Simulation summary

crystal & symmetry & system & theory & remark & result \\
\hline
c-In$_{2}$O$_{3}$ & - & Vac$_{\mathrm{In}}$-H$_{\mathrm{i}}$ associate, charge -2, C1 symmetry, local vibrational mode: the 2nd highest of 3, a bend or wag of H across its bond to O & PBEsol at r2SCAN's lattice & - & harmonic wavenumber 1041 1/cm \\
amorphous SiO$_{2}$ with 4.1 OH/nm² & - & band of the Si-O stretch of O bonded to Hf and Si (one mode per cell) at the reacting site before the step O-H* + O-Hf(NEtMe)3* → (O)2Hf(NEtMe)2* + HNEtMe (earlier: Hf(NEtMe)4 binds at O-H and loses NEtMe as HNEtMe), in-plane cell area of 1.5 nm² & rev-vdW-DF2 & such values missed their lab check in r2SCAN+rVV10; one small patch, and a learned potential made the glass & harmonic wavenumber 949 1/cm \\
bare Mo(110) & - & band of the C-C stretch of CH3 bonded to C (mixed with the rock of CH3 bonded to C; skeletal bend at S bonded to C and three Mo; one mode per cell) at the reacting site after the step EtSH → SEt* + H* (EtSH dissociates at a bond to H), 1.1 nm² cell & r2SCAN+rVV10 & such values missed their lab check in r2SCAN+rVV10; the product may have lower forms & harmonic wavenumber 1060 1/cm; harmonic freq. (deuterated, H → D) 902 1/cm \\
β-Si3N4 & P63/m & P on Si's site next to P on Si's site, charge 0, Cs symmetry, local vibrational mode: the 2nd highest of 4, mostly of atoms other than the defect's P, in a phonon gap & PBEsol at r2SCAN's lattice & its lab check passed, but had no case like this & harmonic wavenumber 831 1/cm \\